Simulation summary

Compound	Space group	Theory	Result
CsGeP	P6_3mc	hybrid DFT (HSE06)	calculated least direct gap 0.99 eV; calculated band gap with spin-orbit coupling 0.76 eV
MnFeP4O12	C2/c	hybrid DFT (HSE06)	sizes of the largest moments within atomic spheres (Mn) 4.23 μB; sizes of the largest moments within atomic spheres (Fe) 3.47 μB